Within r2SCAN+rVV10, a 6-atom Cu nanocluster on NH2- and H-functionalized Si(100)-(2×1) (one of each per dimer, all NH2 along one edge of the row) (remark: this method missed its lab check; reactions weren't searched for, so a lower one may exist) is found to have a relative energy of the surface-bond-cleaving geometry versus the lowest-lying intact geometry of -1.21 eV.